| Formula | Space group | Case | Method | Remark | Result |
|---|---|---|---|---|---|
| MnFe3Al4 | Im-3m | - | GGA-PBEsol | - | surface energy weighted by Wulff facet area fractions 2.049 J/m^2; flatness of the equilibrium crystal shape 1; Wulff shape elongation 1; nanoparticle formation energy (size 5 nm) -0.085 eV atom⁻¹ |
| Cs8Mg3Sn(SeO4)8·24H2O | P-1 | - | r²SCAN | - | E_f -1.24 eV atom⁻¹ |
| ordered Sr0.75Ca0.25S | Cmmm | (201)-oriented surface | r2SCAN+rVV10 | - | E_vac − E_VBM 4.82 eV |
| NbSe7F48 | R-3 | - | HSE06+D3 | - | mass density 3.11 g/cm3; decomposition energy ΔEd (compound minus competing phases) 39 meV atom⁻¹ |
| In31OsTe16S32 | Cm | (001)-oriented surface | r2SCAN+rVV10 | may be polar | surface energy per unit area 0.52 J/m^2 |
| CaNiGe2 | Cmcm | - | r²SCAN | - | mean atomic volume 18.2 Å^3/atom |
| barytocalcite Ba0.5Ca0.5CO3 | - | (001)-oriented surface | r2SCAN+rVV10 | - | surface energy per unit area 0.71 J/m^2 |
| Hf2ZrSi2 | Pmc2_1 | - | r²SCAN | - | mean atomic volume 18.2 Å^3/atom |
| SrAlGeH | P3m1 | - | HSE | - | theoretical bandgap 1.21 eV |
| Y2SiO5 | C2/c | - | r²SCAN | - | theoretical bandgap 5.07 eV |
| TaWRe2 | Fm-3m | - | r²SCAN | - | mean atomic volume 15.7 Å^3/atom |
| Ag2InGaS4 | I-4 | - | HSE | - | E_f -0.60 eV atom⁻¹ |
| La4Pd3Sn | Pmm2 | - | r²SCAN | - | E_f -0.83 eV atom⁻¹ |
| SrAl2Se4 | Cccm | - | HSE | - | theoretical bandgap 4.04 eV |
| Ti4Ga2AlGe5 | I-4m2 | Be at an interstitial site (Be_i) | r²SCAN | - | binding energy Eb of one inserted Be atom -0.57 eV; effective volume of one added beryllium atom 9.9 Å³; change in the cell's net magnetic moment due to a single beryllium interstitial 0.00 μB |
| Sr4CdO5 | I4/m | - | r²SCAN | - | modulus of rigidity (G) 54 GPa; elastic modulus 137 GPa |